DFT (r2SCAN) predicts that sulfur replacing tellurium (STe) in NaCl-type SnTe (6.25% S) has a unit-cell parameter a of 6.387 angstrom, an average nearest-neighbor distance at the 6-coordinate dopant site of 3.131 angstrom and a volume change per atom of 0.534 %.

N12 predicts that a neutral interstitial copper atom (Cu_i) in tetragonal Rb2CdCl2Br2 [I4/mmm] (35-atom cell, from the pure elements) (remark: doubtful: it includes the strain energy of another functional's geometry) has a formation enthalpy of 1.98 eV.

hybrid DFT (HSE06) predicts that the (010) facet of monoclinic Y2Cr2C3 [C2/m] (6.7 Å film) (remark: doubtful: it includes the strain energy of another functional's geometry) has a surface energy of 2.02 J m-2.

DFT (r2SCAN) predicts that Ag substituting for Mn in Sc2MnTiO6 [R3] (1 in 4) has a total spin moment ms of the cell of 14 μB and a highest spin magnetic moment among all atomic sites of 3.984 μB.